Task: estimate the DFT (r2SCAN) result for Sc₃TaCo₄ [#123] (under biaxial strain of +2% in the (001) plane, other dimensions fixed).
Answer: average nearest-neighbour interatomic distance 2.667 Å, minimum distance from Ta to its nearest neighbors 2.600 Å and longest center-to-vertex distance in the Ta coordination polyhedron 2.600 Å

Task: estimate the DFT (LDA) result for CoPtIr₂Si₅ [#156].
Answer: density of states within about 0.2 eV of the Fermi energy 0.449 states/eV per atom

Task: estimate the DFT (r2SCAN) result for FeH3 [Pm-3m].
Answer: a 2.602 Å, mass per unit volume 5.551 g/cm^3 and average nearest-neighbour interatomic distance 1.840 Å

Task: estimate the PBEsol+SOC result for Sc₃UCo₆Ge₂ [#156] (ε_biax = +1% in the (0001) plane).
Answer: density of states within about 0.4 eV of the Fermi energy 1.082 states/eV per atom, strain-induced change in total energy 2.455 meV/atom and avg. in-plane stress (+ = tension) 2.806 GPa

Q: What does DFT (r2SCAN) give for Zr₂Co₂Ni [#71]?
A: The longest center-to-vertex distance in the Co coordination polyhedron is 2.763 Å.

Task: estimate the HSE06+D3(BJ) result for a two-dimensional (2D) nanosheet of Ga₄TeSeS₂.
Answer: calculated lowest direct bandgap 2.414 eV

Task: estimate the LDA (VWN) result for CaScSb₂ [#139] (ε_biax = +3.6% in the (001) plane).
Answer: density of states within about 0.2 eV of the Fermi energy 0.722 states/eV per atom

Task: estimate the PET-MAD-S 1.6 (machine-learned potential) result for WMo₂Al₈ [#12].
Answer: bulk elastic modulus 145 GPa

Task: estimate the DFT (r2SCAN) result for FeIn₁₂ [#204].
Answer: E_f 0.06 eV per atom

Q: What does vdW-DF-C09 give for C₁₀H₂₂MnN₄O₁₆P₄ [#2] (under 7.5 GPa pressure) (remark: doubtful)?
A: The m_e* is 8.36 m_0.

Q: What does MACE-MPA-0 (machine-learned potential) give for Hf₃ZrSe₈ [#47] (remark: doubtful: it relaxed to a cell whose proportions differ from the given one's by over 8%)?
A: The atomic volume is 23.1 Å³ per atom.

Q: What does DFT (PBEsol) give for AgTlTe2 [I-42d]?
A: The G_H is 12.44 GPa, the aggregate Young's modulus Y (VRH) is 33.88 GPa, the C11 is 50.14 GPa, the C12 is 36.17 GPa, the C13 is 35.94 GPa and the C33 is 51.04 GPa.